Computed values

Formula & Space group & Case & Theory & Remark & Result \\
\hline
LiO2 & Pa-3 & (001) surface, 9.6 Å film & r2SCAN meta-GGA & - & ionization energy 5.08 eV \\
tetragonal YPdAs & P4/nmm, #129 & phosphorus incorporated on the arsenic sublattice, 1 out of 8 & DFT-LDA & - & density of states within about 0.4 eV of the Fermi level 0.161 states/eV per atom \\
tetragonal Nb2Ru & I4/mmm, #139 & - & WC & - & density of states within about 0.4 eV of the Fermi level 0.908 states/eV per atom \\
CaPtGe & P-62m & (10-10) surface, 18.2 Å film & vdW-DF2 & - & density of states within about 0.2 eV of the Fermi level 0.444 states/eV per atom \\
orthorhombic Ga2SiO5 & Cmcm, #63 & - & r2SCAN meta-GGA & - & lattice constant a 3.555 Å; lattice constant b 9.661 Å; lattice constant c 9.324 Å \\
tetragonal Fe2Pt9Ag & P4/mmm, #123 & neutral missing platinum atom (site 1 of 4), supercell size: 48 atoms, reference: pure elements & r2SCAN meta-GGA & - & formation energy 1.05 eV \\
TlSe-type In0.5Ga0.5Se & - & (100) face, thickness t = 8.1 Å & r²SCAN+D3(BJ)-ATM & - & surface energy 0.23 J/m² \\
trigonal CsRbCd2P2 & P-3m1, #164 & (11-20) face, thickness t = 11.0 Å & HSE06 hybrid DFT & - & mean distance to the nearest neighbour 2.826 Å; distance between the film's outermost nuclei 10.01 Å; shortest distance between two atoms 2.393 Å \\
CdZn2HgSTe3 & Amm2 & - & r2SCAN meta-GGA & - & calculated band gap 0.49 eV \\
cubic UNi4Zn & F-43m, #216 & - & r²SCAN+SOC & - & density of states within about 0.4 eV of the Fermi level 1.204 states/eV per atom \\
ordered Sn0.5Ge0.5Se & - & neutral missing tin atom (site 2 of 2) in a sheet, supercell size: 32 atoms & HLE17 & - & work function 5.99 eV \\
monoclinic ZnSnPBi & Cc, #9 & - & DFT (PBEsol) & - & shear modulus (Hill average) 26.05 GPa; Young's modulus (Hill average) 67.03 GPa; highest zone-centre vibration of the computed cell 337.0 cm⁻¹; Poisson's ratio (Hill average) 0.287; longitudinal speed of sound in a polycrystal 3.686 km/s; transverse speed of sound in a polycrystal 2.015 km/s \\
hexagonal La3RhZn3Ge2 & P-62m, #189 & - & MS-PBEl & - & density of states within about 0.4 eV of the Fermi level 0.420 states/eV per atom \\
cubic ScHfIrCo & F-43m, #216 & (110) face, thickness t = 6.7 Å & DFT (PBEsol) & - & density of states within about 0.2 eV of the Fermi level 0.671 states/eV per atom; spin polarisation near the Fermi level 1.65 %; largest spin moment on one atom 0.366 μB \\
orthorhombic Ba2Sr3Pd & Immm, #71 & - & SevenNet-0 (machine-learned potential) & - & lowest optical phonon at the zone centre (negative if imaginary) 15.58 cm⁻¹ \\
cubic W3Ru & Pm-3n, #223 & vanadium incorporated on the tungsten sublattice, 1 out of 24 & r2SCAN meta-GGA & - & substitution energy -0.68 eV \\
triclinic SnGe5SeTe5 & P1, #1 & copper incorporated on the tin sublattice, 1 out of 4 & HSE06 hybrid DFT & - & calculated widest gap near the Fermi level 0.637 eV; calculated gap between filled and empty levels 0.000 eV \\
tetragonal IrZnGa4 & I4/mcm, #140 & neutral gallium antisite on the iridium site, supercell size: 24 atoms & HSE06 hybrid DFT & - & density of states within about 0.4 eV of the Fermi level 0.326 states/eV per atom \\
monoclinic K2Na3AuO4 & C2/m, #12 & calcium incorporated on the potassium sublattice, 1 out of 6 & HSE06 hybrid DFT & - & calculated widest gap near the Fermi level 2.381 eV; net spin moment of the cell 1 μB; largest spin moment on one atom 0.222 μB \\
alpha-PbO2-type GeO2 & - & ruthenium incorporated on the germanium sublattice, 1 out of 8 & PBEsol+SOC & - & net spin moment of the cell 1.979 μB; largest spin moment on one atom 1.333 μB; largest orbital moment on one atom, in size 0.004 μB \\
monoclinic Ca2LaTaO6 & C2/m, #12 & - & SevenNet-0 (machine-learned potential) & - & formation energy -3.13 eV per atom \\
orthorhombic Ba2HfOS3 & Immm, #71 & - & DFT (PBEsol) & - & volume 23.5 Å³ per atom \\
tetragonal CaScTaIr2 & I-4m2, #119 & - & r²SCAN+rVV10 & - & formation energy -0.64 eV per atom \\
HfMnPd6 & P63/mmc & Cr substituting for Mn, 25% Cr & r2SCAN meta-GGA & doubtful: the run may have ended in a false, metastable or unconverged electronic or spin state & density of states within about 0.4 eV of the Fermi level 0.654 states/eV per atom; spin polarisation near the Fermi level 6.23 %; net spin moment of the cell 12.28 μB; largest spin moment on one atom 4.134 μB \\